Computed values

trigonal TaCo2As2 [P-3m1] by HSE → minimum optical phonon frequency ω_min at the Γ point (imaginary modes negative) 134.8 cm⁻¹
cubic Sc3GaO [Pm-3m] by MACE-MPA-0 (machine-learned potential) → minimum optical phonon frequency ω_min at the Γ point (imaginary modes negative) 141.7 cm⁻¹
ZrPt2S2Se4 [Cm] by PET-OMAD-S+D3(BJ) (machine-learned potential) → minimum optical phonon frequency ω_min at the Γ point (imaginary modes negative) 43.04 cm⁻¹
monoclinic ZrS2Br2 [C2/m], +1% equibiaxial strain in (001) by HSE06+D3 → minimum optical phonon frequency ω_min at the Γ point (imaginary modes negative) 55.92 cm⁻¹
tetragonal BVO4 [I-4] by HSE → minimum optical phonon frequency ω_min at the Γ point (imaginary modes negative) 91.84 cm⁻¹
monoclinic ScNbS4 [C2/m] by MACE-MPA-0 (machine-learned potential) → minimum optical phonon frequency ω_min at the Γ point (imaginary modes negative) -76.07 cm⁻¹
Sc2AlN3 [I4/mmm], at 4.5 GPa by GAM → minimum optical phonon frequency ω_min at the Γ point (imaginary modes negative) 54.78 cm⁻¹
Fe7Ga [I4/mmm], +1.5% biaxial strain in the (110) plane by GGA-PBEsol → minimum optical phonon frequency ω_min at the Γ point (imaginary modes negative) 152.7 cm⁻¹
Cd3HgSe3Te [P3m1] by GGA-PBEsol → minimum optical phonon frequency ω_min at the Γ point (imaginary modes negative) 20.04 cm⁻¹, mean phonon thermal conductivity κph at a temperature of 300 K 1.463 W/m-K, κL (⊥ c, 300 K) 1.625 W/m-K, mean phonon thermal conductivity κph at 300 K, excluding phonon-isotope scattering 1.475 W/m-K
Sn4Si3C [P3m1], +1.5% biaxial strain in the (0001) plane by MACE-MPA-0 (machine-learned potential) → minimum optical phonon frequency ω_min at the Γ point (imaginary modes negative) 43.59 cm⁻¹
HfTaGe4 [C2/m] by HSE → minimum optical phonon frequency ω_min at the Γ point (imaginary modes negative) 108.0 cm⁻¹
tetragonal CdHgZn2Se4 [P-42m], applied [110]–[001] shear of +3% by r²SCAN → minimum optical phonon frequency ω_min at the Γ point (imaginary modes negative) 31.56 cm⁻¹
cubic GaAl6BN8 [F-43m] by r²SCAN → minimum optical phonon frequency ω_min at the Γ point (imaginary modes negative) 204.1 cm⁻¹, mean phonon thermal conductivity κph at a temperature of 300 K 28.15 W/m-K, mean phonon thermal conductivity κph at 300 K, excluding phonon-isotope scattering 28.64 W/m-K
orthorhombic Ba2ScO3 [Immm], +1.5% [001] uniaxial strain by MACE-MPA-0 (machine-learned potential) → minimum optical phonon frequency ω_min at the Γ point (imaginary modes negative) 70.10 cm⁻¹
tetragonal Mo8Pd [I4/mmm] by MACE-MPA-0 (machine-learned potential) → minimum optical phonon frequency ω_min at the Γ point (imaginary modes negative) 60.46 cm⁻¹
orthorhombic RbCa2TaO5 [Immm] by PET-OMat-S (machine-learned potential) → minimum optical phonon frequency ω_min at the Γ point (imaginary modes negative) 88.60 cm⁻¹, mean phonon thermal conductivity κph at a temperature of 300 K 3.076 W/m-K, mean phonon thermal conductivity κph at 300 K, excluding phonon-isotope scattering 3.084 W/m-K